Within GGA-PBEsol, rhombohedral Bi2MnFeO6 (R3, #146) (+2% (0001) biaxial strain, out-of-plane dimension fixed) is found to have an average distance from each atom to its closest neighbor of 2.036 Å, a shortest bond length from O to its first coordination sphere of 1.945 Å and a longest O bond length in the first coordination shell of 2.122 Å.
Within LDA, rhombohedral Zn5S3Se2 (R3m, #160) (+2.4% axial strain along [1-100] at fixed cross-section) is found to have an average distance from each atom to its closest neighbor of 2.341 Å, a shortest bond length from Se to its first coordination sphere of 2.395 Å and a longest Se bond length in the first coordination shell of 2.429 Å.
trigonal TiNbCrN3 (P3m1, #156) (using the TiNbMoN3 cell parameters) was studied in GGA-PBEsol, where its average distance from each atom to its closest neighbor equals 2.115 Å and its average Cr-site bond length (6 nearest neighbors) equals 2.092 Å.
Within GGA-PBEsol, tetragonal Te3MoO12 (P4, #75) (using the W3MoO12 cell parameters) is found to have an average distance from each atom to its closest neighbor of 1.893 Å and an average Te-site bond length (5 nearest neighbors) of 1.922 Å.